PBEsol run on ZrGeO4 (P4/nbm) finished: formation energy = -2.63 eV per atom
PET-OMAD-S (machine-learned potential) run on Al2Sc2InGa2N7 (Imm2) finished: formation energy = -0.90 eV per atom
SevenNet-l3i5 (machine-learned potential) run on TaSiC2 (P-4m2) finished: formation energy = -0.01 eV per atom
PBEsol run on ordered Sc0.25Al0.75N (Pm) finished: formation energy = -1.70 eV per atom
PBEsol run on HfZr2Ti3N6 (Cm) finished: formation energy = -1.92 eV per atom
PET-OMat-S (machine-learned potential) run on Ru2CoRh (Pmm2) (remark: not the ground state) finished: formation energy = 0.08 eV per atom
PBEsol run on ZnCo2Ge (Fm-3m) finished: formation energy = -0.20 eV per atom
optB86b-vdW run on VNbO4 (P-4m2) (remark: doubtful: it includes the strain energy of another functional's geometry) finished: formation energy = -2.50 eV per atom
PBE+D3(BJ) run on TaMoS2Se2 (P3m1) finished: formation energy = -0.88 eV per atom
PBE run on cubic BaZrO3 (Pm-3m) finished: formation energy = -3.29 eV per atom; vs experiment: formation enthalpy = -1779.5 kJ/mol, or -3.6886 eV/atom (298 K)
PET-OMAD-S (machine-learned potential) run on MoReS2Se2 (P3m1) (remark: doubtful: it includes the strain energy of another functional's geometry) finished: formation energy = -0.54 eV per atom
PBE run on Hf4In2CN (P-3m1) (remark: doubtful: it includes the strain energy of another functional's geometry) finished: formation energy = -0.93 eV per atom
PBEsol run on Ca2AsBr (P-6m2) finished: formation energy = -1.42 eV per atom
revPBE run on YLuO3 (P3m1) finished: formation energy = -3.49 eV per atom
PBE+U run on Sr4CrMo2O12 (P1) finished: formation energy = -2.68 eV per atom
SevenNet-l3i5 (machine-learned potential) run on C11b NbSi2 finished: formation energy = -0.48 eV per atom; vs experiment: NbSi2 (P6222): formation enthalpy = -138 kJ/mol (298 K)
SCAN run on MoSSe, isolated sheet finished: formation energy = -0.80 eV per atom
PBE run on Zn2Hg2S2TeSe (Pm) finished: formation energy = -0.37 eV per atom
PET-OMat-S (machine-learned potential) run on ordered Zr0.2Ti0.8N (R-3m) finished: formation energy = -1.76 eV per atom
vdW-DF run on CdMgSSe (P3m1) finished: formation energy = -1.16 eV per atom
PET-OMAD-S (machine-learned potential) run on MgAg3 (Cmmm) finished: formation energy = -0.12 eV per atom
r2SCAN run on IrNiSi2 (Pmn2_1) (remark: doubtful: it includes the strain energy of another functional's geometry) finished: formation energy = -0.64 eV per atom
PBEsol run on Nb4VN5 (P-6m2) finished: formation energy = -1.34 eV per atom
PBE run on AlLuO3 (P3m1) finished: formation energy = -3.12 eV per atom